Computed values

Formula & Space group & Functional & Absorption cross section per particle volume (C_abs/V) for a small sphere immersed in water, 400 to 700 nm [μm²/μm³] & Absorption cross section per particle volume (C_abs/V) for a small sphere immersed in water, 700 to 1350 nm [μm²/μm³] \\
\hline
BaGeInMg2 & I4mm, No. 107 & r2SCAN meta-GGA & 17 & 6.1 \\
Al4CaW2 & I4/mmm, No. 139 & r2SCAN meta-GGA & 15 & 6.5 \\
Au4BiSn3Sr2 & P-4m2, No. 115 & r2SCAN meta-GGA & 20 & 6.7 \\
Fe2GeO9Sr3 & P-3m1, No. 164 & r2SCAN+U & 16 & 11 \\
BaPdGe3 & I4mm & r2SCAN meta-GGA & 15 & 6.4 \\
Sr2PdPt4Ga3 & P-4m2 & r2SCAN meta-GGA & 21 & 5.4 \\
B6Mg2Ru & Pbam, No. 55 & r2SCAN meta-GGA & 11 & 6.6 \\
Ca5Au4Ge & P4/mmm & r2SCAN meta-GGA & 39 & 3.6 \\
Ni5SeZn & P4/mmm, No. 123 & r2SCAN meta-GGA & 19 & 3.0 \\
CuNi3Sc2Si4 & P-4m2, No. 115 & r2SCAN meta-GGA & 16 & 8.3 \\
BRh6Sn4 & P6_3/mmc, No. 194 & r2SCAN meta-GGA & 16 & 3.1 \\
K8O6Pa & R-3, No. 148 & r2SCAN+rVV10 & 6.6 & 1.9 \\